Task: estimate the DD-PBE0 result for a substitutional fluorine impurity (F_O) in low-density (5.24 g cm⁻³) amorphous InGaZnO4 (on a threefold O site with Ga (1.84, 1.84 Å) and Zn (2.04 Å) neighbors in the defect-free host, Fermi energy at the conduction band edge, with respect to ½F2 and ½O2) (remark: a learned potential made the glass; not checked against measurements; one site in one model).
Answer: formation energy (charge +1) 0.12 eV

Q: What does r²SCAN+rVV10//rev-vdW-DF2 give for CCCHCC_ads on ruthenium (10-11) (remark: the same calculation in rev-vdW-DF2 missed its lab check)?
A: The formation energy (against CH4(g) and H2(g)) is 5.89 eV.

Q: What does RPBE//rev-vdW-DF2 give for MoO_ads on molybdenum (110) (remark: the same calculation in rev-vdW-DF2 missed its lab check)?
A: The formation energy (against Mo(s), H2O(g) and H2(g)) is 0.12 eV.